[SCAN+rVV10] AlFeCr2 in Pmmm, biaxial ε∥ = +1.2%, (001) plane (remark: doubtful): volume = 12.4 Å³/atom
[HISS] PbMg2SiAs4 in I-4: calculated band gap = 1.58 eV